First-principles data

wurtzite aluminium nitride, substitutional Ge on the Al site adjacent to substitutional Ge on the Al site (GeAl–GeAl), charge -1, spin 1/2, about Cs symmetry, nucleus: N with 3 Al at 1.81 to 1.93 Å and 1 Ge at 1.88 Å, 1.88 Å from the atom with the most spin | DFT-HSE06 (remark: this charge is never the stable one) | isotropic ¹⁴N hyperfine coupling a 19.9 MHz | axial ¹⁴N hyperfine coupling b (A∥ = a + 2b) 5.42 MHz | quadrupole coupling eQVzz/h of ¹⁴N -2.21 MHz | field-gradient asymmetry η 0.75 | net spin on the atom (in its Voronoi cell) 0.117 electrons | net s spin on the atom (in its PAW sphere) 0.008 electrons